Computed values

h-boron nitride (space group P63/mmc, no. 194), substitutional Mg impurity at the B site neighboring N on the B site, at the measured lattice, charge +2, spin 1/2, about C1 symmetry, nucleus: N with 2 B at 1.39 to 1.42 Å and 1 Mg at 1.94 Å, 2.66 Å from the atom with the most spin by r2SCAN on HSE06 geometries => ¹⁴N nuclear quadrupole coupling constant -1.73 MHz, Voronoi atomic spin population ρ 0.185 electrons
V_O + H near the interface of m-HfO2(001) on amorphous SiO2, defect depth 0.5 Å from interface 2, host m-HfO2 by HSE06 (remark: one site in one model) => net spin magnetic moment in charge state 0 1 μB, closest-neighbor bond length of the H atom, to Hf, charge state 0 1.999 angstrom, IAO charge on the hydrogen atom (q = 0) -0.36 e, maximum on-site spin moment from Hirshfeld partitioning, on Si, charge state 0 0.61 μB
(Na, F) co-substituted perovskite BaZrO3 (1 Na on Ba sites and 1 F on O sites per 8 formula units), lowest-energy configuration found, zero stress, Amm2, pseudocubic axes a ≤ b ≤ c by LDA (remark: not checked against measurements; its symmetry isn't settled) => length of lattice vector a 4.133 angstrom, b lattice parameter 4.133 angstrom, c-axis length 4.146 angstrom, V per formula unit 70.83 Å3, mean metal–anion–metal bridging angle between octahedra 169.0 degrees, maximum deviation from 90° of the angles between lattice vectors 0.1 degrees
corundum (aluminum oxide), interstitial Mo, μ_tot(q = +5) = 1 μB, μ_tot(q = +4) = 2 μB by r2SCAN (remark: the same atoms are lower as another defect; an unsure charge correction; one charge would lose its carrier to a band; such energies were too low in their lab check) => photon energy of vertical emission on electron capture at charge +5, if radiative 6.22 eV, vertical valence-band-to-defect transition energy, initial charge +5 0.93 eV
aqueous-phase scission of the zirconium–oxygen bond in Zr(OH)3-OZr(OH)3 (a molecular model for ZrO2) by the OH⁻ ion, 3 extra explicit H2O, [etchant] = 1 M, hydrolysis pathway by ωB97M-V/C-PCM//B3LYP-D4 (remark: this method missed its lab check; the metal has fewer neighbors than in many solids, so may react far more easily than its film; the metal may hold too few waters; ωB97M-V's barriers on metals are below measured ones; forms with a further bridge, which can be much lower, were left out) => Gibbs free energy barrier at 25 °C (largest rise from the reactants or any preceding minimum) 49.0 kJ mol⁻¹, log10(k_Eyring/s⁻¹) per bond at 25 °C with 1 mol/L etchant 4.2
H abstraction from adsorbed SiH3OC(CH3)(CHC(CH3)(O)), giving SiH2OC(CH3)(CHC(CH3)(O))* + H*, on Rh(100) by optB88-vdW//rev-vdW-DF2 (remark: the same calculation in rev-vdW-DF2 missed its lab check; it probably has a faster way to split; no saddle, as the path falls straight to the products; a reactant or product has no intact minimum; further bonds break past the saddle) => highest energy on the proposed pathway, relative to the vapour-phase reactant -1.17 eV
otherwise clean Ge(001)-(2×1) surface, reaction Al(CH3)2* → AlCH3* + CH3* (decomposition of an adsorbed fragment; the group's CH3 moves to a surface Ge atom that is three or more bonds from its site, and its Al atom bonds to a surface Ge atom that is two bonds from its site) at the two atoms of one dimer (Ge-Al(CH3)2 and Ge-CH3), in-plane supercell area 2.56 nm² by HSE06-D3(BJ)//r2SCAN+rVV10 (remark: not checked against measurements) => ΔEr (product at best site found) -0.60 eV
clean (100) surface of TiN, Hf atom (in C4H12HfN2; bonded to 2 N, and to N of the surface) of the adsorbed product of the step Hf(NMe2)3* → Hf(NMe2)2* + NMe2* (earlier: Hf(NMe2)4 dissociates at its bond to NMe2), coverage = 0.86/nm2 by r2SCAN on r2SCAN+rVV10 geometries (remark: the program warned about the relaxation's electronic state; the product may have lower forms) => net Bader charge of the hafnium atom in the ground state 1.52 e, Bader charge of Hf with the core hole (hole charge included) 1.22 e, increase in the adsorbate's Bader electron population with the core hole (an overestimate of the charge transfer) 1.15
rutile tin dioxide (space group P42/mnm, no. 136), interstitial Zr, ground-state configuration along the migration path by r2SCAN (remark: not checked against measurements) => relaxation volume for q = +4, EF at the VBM 17.4 Å3, relaxation volume in charge state +4 with the Fermi level at the conduction band minimum 51.6 Å3
pristine Cu(111), Cl atom (bonded to 3 Cu of the surface) of the adsorbed product of the step WCl5 → WCl4* + Cl*, coverage = 1.14/nm2 by PBEsol ΔSCF on r2SCAN+rVV10 geometries (remark: not checked against measurements; may be in another magnetic state; the product may have lower forms) => ΔBE(Cl 2p3/2) vs. Cl bonded to H in HCl(g) (adsorbate-free surface work function Φ added) -4.18 eV
a-InGaZnO (In:Ga:Zn = 4:1:1), In atom (neighbours O at 2.10, 2.14, 2.32, 2.33 and 2.44 Å; H at 1.85 Å; nearest metal In at 3.15 Å; 1.85 Å from the defect) at an O vacancy holding one H (charge +1; as H on metal; the missing O was bonded to 3 In; nearest metals In at 2.1 Å, In at 2.3 Å, In at 2.5 Å, In at 3.1 Å and In at 3.2 Å) by LAK ΔSCF on r2SCAN geometries (remark: not checked against measurements; a learned potential made the glass; without the cell's charged background, about 0.2 eV higher per unit of positive charge) => In 3d XPS binding energy shift vs. the mean over In atoms in the defect-free film 0.34 eV
aqueous-phase scission of the silicon–oxygen bond in SiH2(GeH3)-OH (a molecular model for SiGe) by the HF2⁻ ion, 3 additional explicit water molecules, 1 M etchant, associative mechanism by ωB97M-V/SMD//B3LYP-D4 (remark: this method missed its lab check; rough, as its top isn't a saddle) => Gibbs free energy barrier at 25 °C (largest rise from the reactants or any preceding minimum) 52.1 kJ mol⁻¹, log10(k_Eyring/s⁻¹) per bond at 25 °C with 1 mol/L etchant 3.7, Eyring log(k2/M⁻¹ s⁻¹) per bond at 25 °C and infinite dilution 3.7
6-cation-layer rutile (P42/mnm) TiO2(110) slab in vacuum, 2×1 cell with bare faces: 2 Dy substituted for Ti, 1 V_O, 38 Å² cell, dopant layer = 2nd cation layer from the surface by r2SCAN on r2SCAN+rVV10 geometries (remark: the same calculation in r2SCAN+rVV10 missed its lab check) => segregation energy of dysprosium relative to the middle of the film, negative if favourable -0.237 eV per Dy
3C-silicon carbide, substitutional Al impurity at the Si site neighboring interstitial H, 3C polytype, charge state 0, point group Cs by RPBE at r2SCAN's lattice => H–C bond length at the defect 1.116 angstrom, Al–H bond length at the defect 1.703 angstrom
an extra Zn atom in amorphous Zn2SiO4, charge +2, mean over cells' lowest sites by r2SCAN (remark: this method missed its lab check; a learned potential made the glass) => minimum interatomic distance to Zn 1.94 angstrom
V_O with 2 added F near the a-ZrO2/a-Al2O3 interface, 0.1 Å deep in a-Al2O3, measured from interface 1 by HSE06 (remark: one site in one model; a metastable level; the glass itself may hold the carrier; includes a wider rearrangement of the stack; its depth differs with its charge; this method missed its lab check) => trap energy ET − EV for the +1/0 transition, with respect to the a-ZrO2 valence band 0.80 eV
single platinum atom on the (0001) face of zirconium by PBEsol => shortest interatomic distance to Zr at the top of the lowest hopping barrier 2.59 angstrom, adatom height at the transition state of the easiest hop, relative to the clean surface's outermost atom 1.86 angstrom, absolute Hirshfeld spin moment of the adatom at the saddle point of the easiest hop 0.00 μB
gaseous 1,2,4-triazole, C atom (bonded to H and 2 N; C-N 1.32 to 1.36 Å), isolated-molecule calculation by CCSD(T) with a fixed core hole on r2SCAN+rVV10 geometries => C 1s binding energy shift relative to C bonded to 4 H in gas-phase CH4 1.33 eV
diffusion of the pair of substitutional W and a vacancy on Ni sites along the Σ5 (310)[001] symmetric tilt grain boundary in CsCl-type NiAl by r2SCAN (remark: not checked against measurements; a lower path may exist) => migration energy along [001] 2.42 eV
(-111)-oriented monoclinic ZrO2 after surface hydroxylation (4.5 × 10¹⁴ OH/cm² in bridging sites), surface Zr atom (bonded to 6 O, and to Cl of the adsorbate; 1.5 Å below the adsorbate-free surface's top heavy atom) beside reacted SOCl2 (split into OS (on O and Zr), HCl (with H from the slab, on Zr) and Cl (on Zr)), coverage = 0.75/nm2 by r2SCAN on r2SCAN+rVV10 geometries (remark: other products may be lower) => net Bader charge of the zirconium atom in the ground state 2.64 e, Bader charge of Zr with the core hole (hole charge included) 2.67 e
bixbyite indium(III) oxide (space group Ia-3, no. 206), substitutional Zr impurity at the In site neighboring a vacancy on the In sublattice, charge -1, spin 1/2, on the In site with 6 O at a mean 2.18 Å and the In site with 6 O at a mean 2.19 Å, about C1 symmetry, nucleus: O with 4 In at 2.16 to 2.22 Å, 2.66 Å from the atom with the most spin by DD-PBE0 on HSE06 geometries (remark: this charge is never the stable one; the sign means little, as η is near 1) => electric quadrupole interaction constant eQV_zz/h of O-17 -1.36 MHz
hydroxylated wz-ZnO(0001) (5.6 μ-OH nm⁻²), surface O atom (bonded to H and 2 Zn; accepting an H bond from O; 0.1 Å above the adsorbate-free surface's top heavy atom; one of 2 alike) beside intact adsorbed Hf(NMe2)4, coverage = 0.92/nm2 by r2SCAN on r2SCAN+rVV10 geometries (remark: the slab has an unscreened polarization field; a bond of the surface opens) => net Bader charge of the oxygen atom in the ground state -1.26 e, Bader charge of O with the core hole (hole charge included) -0.83 e, spread of the O 1s initial-state shifts across like atoms (highest minus lowest) 0.09 eV
amorphous In-Ga-Zn oxide (In:Ga:Zn = 1:3:6), O atom (bonded to 1 Ga and 2 Zn at 1.83 to 1.97 Å) (the lower in coupling of 2 such), defect-free, quenched sample 8 by r2SCAN (remark: such values missed their lab check; a learned potential made the glass) => C_Q(¹⁷O) 4.18 MHz, EFG asymmetry parameter η 0.66
monoclinic hafnia, substitutional Lu impurity at the Hf site neighboring a substitutional Si impurity at the Hf site, most stable configuration of each charge state by HSE06 (remark: not checked against measurements) => ΔE^f (q = -1, EF = Ev, hydrostatic, ΔV/V0 = -1.5%) 109 meV, ΔE^f (q = -1, EF = Ev, hydrostatic, ΔV/V0 = +1.5%) -98 meV, change in defect formation energy at -2% biaxial strain in the (001) plane for charge state -1, with the Fermi level at the VBM 30 meV, change in defect formation energy at +2% biaxial strain in the (001) plane for charge state -1, with the Fermi level at the VBM -154 meV, ΔEf (q = -1, EF = E_VBM) at -1% strain under uniaxial stress along [100] 112 meV, ΔEf (q = -1, EF = E_VBM) at +1% strain under uniaxial stress along [100] -119 meV
vacancy-compensated Nd-doped HfO2 in the antipolar Pbca structure, 6.25% Nd on cation sites, 1.56% V_O on O sites, in-plane cell vectors of the polar phase's (111) plane scaled by 0% biaxial strain, own orientation of lowest energy, one special quasi-random Hf30Nd2O63 cell by r2SCAN (remark: not checked against measurements; 4f levels left out) => calculated energy gap (counting any defect levels) 4.11 eV
interstitial H near the interfaces of Hf0.5Zr0.5O2 over SiO2 on Si(001), 0.7 Å into the amorphous SiO2 from interface 2, the first interface of SiO2 with Hf0.5Zr0.5O2, bonded to 1 O at charge +1, bonded to 1 Si at charge -1, Fermi level at the VBM of Si, against H2 molecules by HISS (remark: one site in one model; includes a wider rearrangement of the stack; its depth differs with its charge; not checked against measurements) => formation energy for a defect charge of -1 0.52 eV
SiH2I2 on Ni/Si-terminated NiSi(111) with 6.9 preadsorbed Cl atoms/nm², slab cell with a surface area of 1.16 nm² by rev-vdW-DF2 (remark: this method missed its lab check on clean surfaces; it may split as it lands) => E_ads (negative if bound) -0.47 eV
ordered Sc0.125Al0.875N (space group Cm, no. 8), substitutional Pb impurity at the Sc site, ordered alloy by DD-RSH-CAM => nearest-neighbour distance dNN of Pb (neighbour: N), charge +1 2.09 angstrom, lead displacement from the lattice site in the +1 charge state 0.05 angstrom, nearest-neighbour distance dNN of Pb (neighbour: N), charge 0 2.19 angstrom, lead displacement from the lattice site in the 0 charge state 0.12 angstrom, nearest-neighbour distance dNN of Pb (neighbour: N), charge -1 2.22 angstrom, lead displacement from the lattice site in the -1 charge state 0.18 angstrom
IrAl (space group Pm-3m, no. 221), Si diffusing by the vacancy mechanism, on the Ir sublattice, in a pair with one Ir vacancy by optB86b-vdW on r2SCAN geometries (remark: not checked against measurements; an upper bound; activation energies built on it missed their lab check) => Em (3D) 3.65 eV, E_saddle,max (solute hops) − E_min (solute–vacancy pair) 0.81 eV
Ti-site Y in amorphous Ti35Al15N50, arithmetic mean over sites by PBEsol on r2SCAN geometries (remark: not checked against measurements; a learned potential made the glass) => substitution energy relative to bulk Y and bulk Ti 0.13 eV
conversion of WBr5(g) + 5/8 Si2H6(g) into W(s) + 5/4 SiBr4(g) + 15/8 H2(g) by ωB97M(2) with measured sublimation enthalpies (remark: the same calculation in ωB97M-V missed its lab check) => ΔrH(298 K) -3.20 eV
Cr at the Rh/β-Si3N4 coincidence phase boundary, (111) plane of Rh against (0001) plane of β-Si3N4, solute replacing the most compressed Rh atom, one per 1.56 nm², 25:3 surface-cell coincidence, 30° rotation, strain on Si3N4 2% and 2% by r2SCAN (remark: not checked against measurements; an idealized interface, with no sites tried inside the Si3N4) => solute segregation energy, referenced to a substitutional site in bulk Rh (negative values favour segregation) -0.23 eV